First-principles data

Task: estimate the PBEsol+D3(BJ) result for neutral interstitial In in GaIn6N7 [#44] (28-atom host supercell, chemical potentials taken from the elemental phases) (remark: doubtful: it includes the strain energy of another functional's geometry).
Answer: E_form 5.32 eV

Q: What does r2SCAN give for AlRh9V2 [#123]?
A: The a-axis length is 3.782 angstrom and the cell parameter along the c axis is 11.35 angstrom.

Q: What does HSE06 give for a neutral Se-on-Cd antisite (site 5 of 6) in ordered CdSe0.875Te0.125 [#6] (32-atom host supercell, chemical potentials taken from the elemental phases)?
A: The E_form is 3.20 eV.

Task: estimate the r2SCAN result for Zn4Cd3O7 [#8].
Answer: a-axis length 14.63 angstrom, b 3.345 angstrom and cell parameter along the c axis 8.282 angstrom

Task: estimate the r²SCAN+rVV10 result for a neutral Tl-on-At antisite in thallium astatide (TlAt) [#225] (32-atom simulation cell).
Answer: total spin moment per cell 2 μ_B and maximum local spin moment 0.531 μ_B

Q: What does HSE06 give for Ru replacing Si in sinoite (disilicon dinitride oxide) (25% Ru doping)?
A: The computed max. energy gap near EF is 2.359 eV and the computed HOMO-LUMO energy gap ΔEHL is 2.359 eV.

Task: estimate the r²SCAN+rVV10 result for a L12 PtFe3(311) slab (5.5 Å thick layer).
Answer: magnetization M 2.44 Bohr magnetons per atom

Task: estimate the MACE-MPA-0 (machine-learned potential) result for Rb replacing Cs (next to 2 Br, 3 Cl and 1 H) in Cs4HCl2Br [#10] (1/16 substitution).
Answer: substitution energy 0.07 eV

Q: What does PBEsol give for a neutral Ag vacancy (12-fold site) in Zn4Ag8Sc [#12] (26-atom host supercell, chemical potentials taken from the elemental phases)?
A: The E_form is 0.90 eV.

Q: What does PBEsol give for Y7Ni2Te2 [Imm2]?
A: The V/N is 25.4 Å^3/atom.

Task: estimate the OFR2 result for an InAg2Au3(100) slab [#59] (9.6 Å thick layer).
Answer: electronic density of states near the Fermi level (within about 0.2 eV) 0.331 states/eV per atom

Q: What does MVS give for an Al2AgPtTi2(11-20) slab [#187] (8.8 Å thick layer)?
A: The workfunction is 4.70 eV.